solid Lu(C9H19N2)(C5Me5)2 (C9H19N2 has SMILES CCC(=NC(C)C)[N-]C(C)C), molecular crystal, space group P21/c, 4 formula units per primitive cell, hypothetical packing copied from the Y analogue
functional: rev-vdW-DF2
Lu-N bond length (avg.): 2.294 Å
Lu-C bond length (avg.): 2.638 Å
shortest C···H contact between neighbouring molecules: 2.44 Å
shortest intermolecular carbon–carbon contact distance: 3.36 Å
shortest intermolecular hydrogen–hydrogen contact distance: 2.28 Å